First-principles data

Crystal  Space group  Method  Result
monoclinic Na₃PdCr₂Se₆  No. 12  r²SCAN  minimum Pd–Se interatomic distance 2.54 angstrom; minimum Cr–Se interatomic distance 2.55 angstrom; minimum Na–Se interatomic distance 2.96 angstrom
monoclinic YCuSi₂  No. 11  r²SCAN  minimum Cu–Si interatomic distance 2.29 angstrom; minimum Y–Si interatomic distance 3.01 angstrom
tetragonal LaUZn₂Sb₂O₂  No. 99  r²SCAN  minimum U–O interatomic distance 2.37 angstrom; minimum La–O interatomic distance 2.42 angstrom; minimum Zn–Sb interatomic distance 2.71 angstrom
monoclinic Na₂Ca₂NpO₆  No. 12  r2SCAN+U  minimum Np–O interatomic distance 2.04 angstrom; minimum Ca–O interatomic distance 2.30 angstrom; minimum Na–O interatomic distance 2.46 angstrom
BaUP2S8  P42/mbc  r2SCAN+rVV10  minimum P–S interatomic distance 2.00 angstrom; minimum U–S interatomic distance 2.75 angstrom; minimum Ba–S interatomic distance 3.20 angstrom
Y5Rh4Sn  P4/mmm  r²SCAN  minimum Y–Rh interatomic distance 2.94 angstrom; minimum Y–Sn interatomic distance 3.37 angstrom
monoclinic Mg₂HfTa₃N₆  No. 12  r²SCAN  minimum Ta–N interatomic distance 2.11 angstrom; minimum Mg–N interatomic distance 2.16 angstrom; minimum Hf–N interatomic distance 2.19 angstrom
Mg2TiSnO6  R3  r²SCAN  minimum Ti–O interatomic distance 1.90 angstrom; minimum Mg–O interatomic distance 2.01 angstrom; minimum Sn–O interatomic distance 2.01 angstrom
triclinic Ca₂AlTiSi₂O₉F  No. 2  r²SCAN  minimum Si–O interatomic distance 1.63 angstrom; minimum Al–F interatomic distance 1.84 angstrom; minimum Ti–O interatomic distance 1.85 angstrom; minimum Ca–O interatomic distance 2.25 angstrom; minimum Ca–F interatomic distance 2.29 angstrom
hexagonal PrZn₃As₃  No. 194  r²SCAN  minimum Zn–As interatomic distance 2.41 angstrom; minimum Pr–As interatomic distance 3.02 angstrom
orthorhombic RhPd₄Ag  No. 70  r²SCAN  minimum Rh–Pd interatomic distance 2.74 angstrom; minimum Pd–Ag interatomic distance 2.76 angstrom
orthorhombic Sr₂PdPtN₂  No. 47  r²SCAN  minimum Pt–N interatomic distance 1.90 angstrom; minimum Pd–N interatomic distance 1.95 angstrom; minimum Sr–N interatomic distance 2.66 angstrom
HfFeAl4  Pmma  r²SCAN  minimum Fe–Al interatomic distance 2.30 angstrom; minimum Hf–Fe interatomic distance 2.58 angstrom
orthorhombic Cs₅As₂Cl₂  No. 64  r2SCAN+rVV10  shortest As–As bond length 2.40 angstrom; minimum Cs–Cl interatomic distance 3.44 angstrom
cubic CaAg₄Au  No. 216  r²SCAN  shortest Ag–Ag bond length 2.75 angstrom; minimum Ag–Au interatomic distance 3.23 angstrom; minimum Ca–Ag interatomic distance 3.23 angstrom
tetragonal Ca₂Ni₃RhGa₄  No. 115  r²SCAN  minimum Ni–Ga interatomic distance 2.37 angstrom; minimum Rh–Ga interatomic distance 2.43 angstrom; minimum Ca–Ga interatomic distance 3.14 angstrom
orthorhombic Ho₂Cu₂O₅  No. 33  r2SCAN+U  minimum Cu–O interatomic distance 1.93 angstrom; minimum Ho–O interatomic distance 2.20 angstrom
KBeCrTe3  Cmcm  r2SCAN+rVV10  minimum Be–Te interatomic distance 2.44 angstrom; minimum Cr–Te interatomic distance 2.77 angstrom; minimum K–Te interatomic distance 3.52 angstrom
monoclinic Hg₂PuF₈  No. 5  r²SCAN  minimum Pu–F interatomic distance 2.18 angstrom; minimum Hg–F interatomic distance 2.21 angstrom
CsBeCrS3  Cmcm  r²SCAN  minimum Be–S interatomic distance 2.08 angstrom; minimum Cr–S interatomic distance 2.44 angstrom; minimum Cs–S interatomic distance 3.48 angstrom
monoclinic CsK₂TlCl₄  No. 10  r2SCAN+rVV10  minimum K–Cl interatomic distance 3.08 angstrom; minimum Tl–Cl interatomic distance 3.26 angstrom; minimum Cs–Cl interatomic distance 3.35 angstrom
Y4GeSiC  Cmcm  r²SCAN  minimum Y–C interatomic distance 2.34 angstrom; minimum Y–Ge interatomic distance 2.95 angstrom; minimum Y–Si interatomic distance 2.95 angstrom
rhombohedral Rb₃La₃US₈  No. 166  r2SCAN+rVV10  minimum U–S interatomic distance 2.74 angstrom; minimum La–S interatomic distance 2.89 angstrom; minimum Rb–S interatomic distance 3.36 angstrom
orthorhombic BaPt₂Zn₅  No. 71  r²SCAN  minimum Pt–Zn interatomic distance 2.43 angstrom; minimum Ba–Zn interatomic distance 3.51 angstrom
orthorhombic Ni₅ZnAl₆  No. 65  r²SCAN  minimum Ni–Al interatomic distance 2.44 angstrom; minimum Zn–Al interatomic distance 2.55 angstrom
monoclinic Pr₂OSe₂  No. 14  r²SCAN  minimum Pr–O interatomic distance 2.40 angstrom; minimum Pr–Se interatomic distance 2.96 angstrom
KBa4Cl10  C2/m  r2SCAN+rVV10  shortest Cl–Cl bond length 2.79 angstrom; minimum K–Cl interatomic distance 2.99 angstrom; minimum Ba–Cl interatomic distance 3.13 angstrom
monoclinic Sc₅Se₂  No. 15  r²SCAN  minimum Sc–Se interatomic distance 2.69 angstrom
rhombohedral TbHI₂  No. 160  r2SCAN+rVV10  minimum Tb–H interatomic distance 2.30 angstrom; minimum Tb–I interatomic distance 3.12 angstrom
monoclinic InGeF₃  No. 8  r2SCAN+rVV10  minimum Ge–F interatomic distance 1.87 angstrom; minimum In–F interatomic distance 2.44 angstrom
tetragonal YMg₂Cu₂  No. 139  r²SCAN  shortest Cu–Cu bond length 2.36 angstrom; minimum Mg–Cu interatomic distance 2.70 angstrom; minimum Y–Cu interatomic distance 3.10 angstrom
orthorhombic BaSrAg₁₀  No. 47  r²SCAN  shortest Ag–Ag bond length 2.82 angstrom; minimum Sr–Ag interatomic distance 3.27 angstrom; minimum Ba–Ag interatomic distance 3.36 angstrom